Computed values

When the reaction Si-H* + GaMe3 → Si-Me* + GaHMe2 (ligand's swap with surface hydrogen) on H-terminated Si(100)-(2×1) with one H per dimer atom (slab area 1.18 nm² per cell) is calculated with transition-state theory on HSE06-D3(BJ)//r²SCAN+rVV10 (remark: not checked against measurements), the common logarithm of the reaction rate in s⁻¹ per open site under 1 Torr of reactant gas at 100 °C is -8.7, the common logarithm of the reaction rate in s⁻¹ per open site under 1 Torr of reactant gas at 200 °C is -6.9, the common logarithm of the reaction rate in s⁻¹ per open site under 1 Torr of reactant gas at 300 °C is -5.7, the common logarithm of the reaction rate in s⁻¹ per open site under 1 Torr of reactant gas at 400 °C is -4.8, the log10 surface reaction rate constant (s⁻¹, from the adsorbed state, 100 °C) is -4.1 and the log10 surface reaction rate constant (s⁻¹, from the adsorbed state, 200 °C) is -0.9.